Y2Ga2Se (R-3m), S substituting for Se, 1 in 7; DFT (r2SCAN); lattice constant a 4.103 Å; lattice constant c 22.79 Å; mean distance from the doped site to its 6 nearest neighbours 2.890 Å; change in volume per atom -0.726 %
Be2Si2PSbAs2 (P1); rSCAN (remark: doubtful: it includes the strain energy of another functional's geometry); formation energy -0.19 eV/atom
PdPt2Sb2 (R-3m), Si_Sb, sublattice concentration 1/14; DFT (PBEsol); substitution energy -0.33 eV
caesium carbonate (Cs2CO3) (P2_1/c); DFT (PBEsol); lattice constant a 6.113 Å; lattice constant b 10.32 Å; lattice constant c 8.001 Å; β of the conventional cell 96.08 °